Simulation summary

Crystal, Symmetry, Case, Functional, Remark, Result
W in place of one Co atom 1.9 Å below the Co/Si-terminated CoSi2(110) surface, -, -, BEEF-vdW on rescaled rev-vdW-DF2 geometries, the same calculation in rev-vdW-DF2 missed its lab check on pure metals, "formation energy of substitutional W on the Co site, referenced to solid W and ferromagnetic solid Co 2.47 eV"
the gas-phase reaction SbMe2Ph → SbMe2 + Ph, -, -, r²SCAN-D4//PBE0-D3(BJ), not checked against measurements, DH_298 (bond dissociation enthalpy) 264.6 kJ/mol
β-phase Si3N4(0001) covered by 6.0 OH and 6.0 NH per nm², -, "reaction Mo(MeCp)(CO)2(NO) → Mo(MeCp)(CO)(NO)* + CO (Mo(MeCp)(CO)2(NO) = dicarbonyl(methylcyclopentadienyl)(nitrosyl)molybdenum), 1.50 nm² cell, gas at 10 Pa", transition-state theory on HSE06-D3(BJ)//r²SCAN+rVV10, r2SCAN+rVV10 missed its lab check on sticking probabilities; a lower path may exist; the slab has a lower form; with estimated vibrations, "log10 of the surface reaction rate constant relative to the adsorbed state, k in s⁻¹, T = 250 °C -2.0"
Si32C16O48H32 supercell representing OSG (SiCOH) with one CH2 bridge per three oxygen bridges, -, "one Cl2 molecule, at one cell's bottleneck, in a ring of 8 Si, 1 C and 7 O atoms, centred 1.45 Å from the nearest atom of the undisturbed glass, closest contact Cl to H 2.40 Å", r²SCAN on r²SCAN+rVV10 geometries, "not checked against measurements; the glass is a bond-switching model; for the intact gas, which may also react with the glass", "activation energy for permeation, from the gas phase to the top of the easiest path through the glass 1.17 eV; migration energy Em (deepest site to the peak of the lowest-barrier path across the glass) 1.37 eV"
sigma-9 (221)[1-10] symmetric tilt grain boundary in bcc Mo containing N, -, one solute atom per 0.89 nm², RPBE, only its sign in r2SCAN was checked against measurements, "solute-induced change in the work of separation per solute atom in the Rice-Wang model, solute staying where cleavage leaves it (negative = embrittling) -0.10 eV"
"Ta(NMe2)5 adsorbed on fluorinated monoclinic HfO2(-111), with 18.3 F per nm²", -, "coverage 0.76 per nm², intact", rev-vdW-DF2//r²SCAN+rVV10, "not checked against measurements; the surface is metastable, as it has a lower form; a bond of the surface opens", "E_slab+ads − E_slab − E_ads,free -1.84 eV"
"surface reaction Ni(PF3)3(a) → Ni(PF3)2(a) + PF3(a) over Ni-terminated Ni2Si(100) (δ phase, axes b < a < c)", -, -, harmonic transition-state theory on rev-vdW-DF2, this method missed its lab check on barriers; a reactant or product has no intact minimum, base-10 logarithm of the per-site reverse rate constant in s⁻¹ at 300 °C and unit coverages 6.8
surface reaction cyclo[CH2CHCHCHCHCH](ads) → C6H6(ads) + H(ads) on W(110), -, -, harmonic transition-state theory on optB88-vdW//rev-vdW-DF2, the same calculation in rev-vdW-DF2 missed its lab check on barriers, log10 k_fwd (s⁻¹) at 200 °C 12.7; log10 k_fwd (s⁻¹) at 300 °C 12.8; log10 k_fwd (s⁻¹) at 400 °C 12.9; base-10 logarithm of the per-site reverse rate constant in s⁻¹ at 300 °C and unit coverages 4.2
gas-phase dissociative electron attachment e⁻ + Zn(acac)2 → Zn(acac) + acac⁻, -, acac: acetylacetonato, ωB97M-V//ωB97X-D3(BJ), not checked against measurements, thermochemical threshold at 0 K 1.57 eV
a-InGaZnO4, -, "O atom (bonded to 2 In and 1 Ga; 2.74 Å from the defect) at an O vacancy (charge +2; the missing O was bonded to 2 Ga and 1 Zn; nearest metals Zn at 1.6 Å, Ga at 2.3 Å, Ga at 2.3 Å, Ga at 2.6 Å and Ga at 3.2 Å)", r²SCAN, "not checked against measurements; a learned potential made the glass; without the cell's charged background, about 0.2 eV higher per unit of positive charge; with the core hole its sign may differ", "initial-state O 1s core-level shift (CLS) from the mean O binding energy in the defect-free film 0.19 eV; O 1s BE shift (initial state only, same atom, defective minus pristine) 0.19 eV"
In4AsP3, P-43m, "Ta at an interstitial site (Ta_{i}), an ordered alloy", DD-RSH-CAM, "a lower state may be missing; spin-orbit coupling matters here, and is left out; less sure for a partly filled d or f shell; this method missed its lab check", triple donor level (2+/3+) above Ev 0.67 eV; triple donor level (2+/3+) below Ec 0.51 eV; double donor level (+/2+) above Ev 1.05 eV; double donor level (+/2+) below Ec 0.12 eV
single gas-phase pair of neutral Tc and Os atoms, -, "lowest electronic state found, head-on collision, by centre-of-mass energy", scalar-relativistic MP2, "not checked against measurements; lacks spin-orbit coupling, which matters here; far from CCSD(T), as second order isn't enough", apsis of the collision at 3 eV 1.592 Å; apsis of the collision at 10 eV 1.505 Å